First-principles data

Within PBEsol, a (100) thin film of Br1 H1 S1 Tl2 (about 12 Å thick (on the ordered crystal's own axes), with In for the outermost Tl) is found to have a VBM depth below vacuum of 4.78 eV. Within HSEsol, Bi1 Cu1 F2 S1 (100) [Cmcm, no. 63] (5.8 Å film) is found to have a VBM depth below vacuum of 7.11 eV. Sn2 Sr1 Te3 (110) [Pmc2_1, no. 26] (4.0 Å film) was studied in r2SCAN+rVV10, where its VBM depth below vacuum equals 5.05 eV. Within LDA, a two-dimensional crystal of nickel chloride [P6_3mc, no. 186] (2 layers) is found to have a VBM depth below vacuum of 6.29 eV. Within optB88-vdW, the (110) surface of KAuC2 [P4/mmm] (9.0 Å film) is found to have a VBM depth below vacuum of 5.12 eV. Within PBEsol, the (010) surface of Zn5SSe2Te2 [Cm] (6.1 Å film) is found to have a VBM depth below vacuum of 5.49 eV. Cu2 Hg1 S1 Se3 Si1 (010) [Cm, no. 8] (4.0 Å film) was studied in MS-PBEl, where its VBM depth below vacuum equals 5.50 eV. A two-dimensional crystal of S2 Sb2 Te1 [R3m, no. 160] (2 layers) was studied in HISS (remark: doubtful), where its VBM depth below vacuum equals 4.58 eV.